Calculated properties

## hydrogenated amorphous carbon with 36 atomic percent hydrogen (simulated as C₉₆H₅₄), reaction C=C + NH3 → C(NH2)-CH of one molecule with one C=C bond, at one 1.34 Å bond picked as typical, with the attacked C bonded to 1 H and 2 C, and the double bond's other C to 3 C at angles of 117° and 126° to the bond, with the molecule beside it, before it reacts
r²SCAN+rVV10 results
remark: the glass is a bond-switching model
distance from the attacked C to the double bond's other C: 1.34 Å
separation between the C under attack and the incoming molecule's N: 3.11 Å
distance between the N of the molecule and the transferred H: 1.02 Å
distance from the double bond's other C to the transferred H: 3.83 Å